Computed values

At the PBEsol on HSE06 geometries level, a Li substitutional on Zn neighboring a Zn-on-Ga antisite in ZnGaInO4 in P2/m (Ga and Zn ordered in rows, charge +1, spin 3/2, about C1 symmetry, nucleus: Ga with 5 O at 1.87 to 2.14 Å, 1.91 Å from the atom with the most spin) (remark: the isotropic part lacks core polarization) shows a ⁶⁹Ga isotropic hyperfine coupling of -23.8 MHz and a Ga-69 dipolar hyperfine constant A_dip (A∥ = A_iso + 2A_dip) of -0.32 MHz.

According to DFT (PBEsol), the band of the bend of OH bonded to Si (7 modes per cell) at the reacting site before the step O-H* + Hf(NMe2)4 → O-Hf(NMe2)3* + HNMe2 on OH-terminated 4H-SiC(0001) (one OH per surface Si atom) (1.0 nm² supercell) (remark: not checked against measurements; an idealized termination; rough, from few k-points) has a sum of the two in-plane components of the infrared intensity per cell of 1200 km/mol.